Computed values

Task: estimate the r²SCAN+rVV10 result for wurtzite GaN with Mg on 8.33% of the cation sites and Si on 8.33% of the cation sites ((0001) film at 0% biaxial strain, one quasi-random Ga40Mg4Si4N48 cell) (remark: this method missed its lab check).
Answer: ε∞ (E ⊥ c) 5.21 and extraordinary component of the high-frequency dielectric tensor, E ∥ c 5.37

Task: estimate the r²SCAN+rVV10 result for Zn and Zr co-doped wurtzite AlN (8.33% and 8.33% of cation sites, respectively) ((0001) thin film under +1% biaxial strain, one quasirandom Al40Zn4Zr4N48 supercell) (remark: this method missed its lab check).
Answer: ε∞ (E ⊥ c) 4.72 and extraordinary component of the high-frequency dielectric tensor, E ∥ c 4.98

Q: What does HSE06 give for wurtzite Al0.75Sc0.25N with Si on 4.17% of the cation sites and C on 4.17% of the anion sites (cell and ions relaxed to zero stress, single Al34Sc12Si2C2N46 SQS cell) (remark: the same calculation in r2SCAN+rVV10 missed its lab check)?
A: The ε∞ (E ⊥ c) is 4.70 and the extraordinary component of the high-frequency dielectric tensor, E ∥ c is 4.93.

Task: estimate the PBEsol result for Be and Zr co-doped wurtzite AlN (16.7% and 16.7% of cation sites, respectively) (cell and ions relaxed to zero stress, single Al32Be8Zr8N48 SQS cell) (remark: the same calculation in r2SCAN+rVV10 missed its lab check).
Answer: ε∞ (E ⊥ c) 5.54 and extraordinary component of the high-frequency dielectric tensor, E ∥ c 5.79

Q: What does r2SCAN give for wurtzite AlN with silicon substituted on 6.25% of cation sites and a compensating cation-vacancy concentration of 2.08% of cation sites ((0001) thin film under -2% biaxial strain, one quasirandom Al44Si3N48 supercell) (remark: the same calculation in r2SCAN+rVV10 missed its lab check)?
A: The ε∞ (E ⊥ c) is 4.14 and the extraordinary component of the high-frequency dielectric tensor, E ∥ c is 4.38.

Task: estimate the r2SCAN result for wurtzite Al0.75Sc0.25N with O on 6.25% of the anion sites and compensating vacancies on 2.08% of the cation sites ((0001) film at -3% biaxial strain, one quasi-random Al35Sc12N45O3 cell) (remark: the same calculation in r2SCAN+rVV10 missed its lab check).
Answer: ε∞ (E ⊥ c) 4.62 and extraordinary component of the high-frequency dielectric tensor, E ∥ c 4.78

Task: estimate the LDA result for La-doped wurtzite GaN with La on 41.7% of cation sites (cell and ions relaxed to zero stress, single Ga28La20N48 SQS cell) (remark: the same calculation in r2SCAN+rVV10 missed its lab check).
Answer: ε∞ (E ⊥ c) 7.89 and extraordinary component of the high-frequency dielectric tensor, E ∥ c 7.78

Task: estimate the PBEsol result for wurtzite ZnO with Ge on 4.17% of the cation sites and compensating vacancies on 4.17% of the cation sites (stress-free, one quasi-random Zn44Ge2O48 cell) (remark: the same calculation in r2SCAN+rVV10 missed its lab check; the gap is narrow, which makes responses unsure).
Answer: ε∞ (E ⊥ c) 5.07 and extraordinary component of the high-frequency dielectric tensor, E ∥ c 5.13

Task: estimate the LDA result for Mg and Ge co-doped wurtzite GaN (4.17% and 4.17% of cation sites, respectively) (cell and ions relaxed to zero stress, single Ga44Mg2Ge2N48 SQS cell) (remark: the same calculation in r2SCAN+rVV10 missed its lab check).
Answer: ε∞ (E ⊥ c) 5.62 and extraordinary component of the high-frequency dielectric tensor, E ∥ c 5.79

Task: estimate the PBEsol result for Ca-doped wurtzite ZnO with Ca on 16.7% of cation sites (cell and ions relaxed to zero stress, single Zn40Ca8O48 SQS cell) (remark: the same calculation in r2SCAN+rVV10 missed its lab check).
Answer: ε∞ (E ⊥ c) 4.59 and extraordinary component of the high-frequency dielectric tensor, E ∥ c 4.66

Task: estimate the HSE06 result for wurtzite Zn0.67Mg0.33O with Se on 8.33% of the anion sites (stress-free, one quasi-random Zn32Mg16O44Se4 cell) (remark: the same calculation in r2SCAN+rVV10 missed its lab check).
Answer: ε∞ (E ⊥ c) 3.64 and extraordinary component of the high-frequency dielectric tensor, E ∥ c 3.76

Q: What does r²SCAN+rVV10 give for Zn and Ti co-doped wurtzite AlN (16.7% and 16.7% of cation sites, respectively) ((0001) thin film under +1% biaxial strain, one quasirandom Al32Zn8Ti8N48 supercell) (remark: this method missed its lab check)?
A: The ε∞ (E ⊥ c) is 5.30 and the extraordinary component of the high-frequency dielectric tensor, E ∥ c is 5.62.